Simulation summary

According to scalar-relativistic PBE0, an isolated Ti⁰–Ba⁰ atom pair (classical trajectories on the repulsive branch of the lowest potential curve found, at the stated c.m. energy) (remark: not checked against measurements) has a diffusion cross section at 100 eV of 4.73 Å², a diffusion cross section at 300 eV of 2.89 Å², a diffusion cross section at 1000 eV of 1.48 Å² and a diffusion cross section at 3000 eV of 0.765 Å².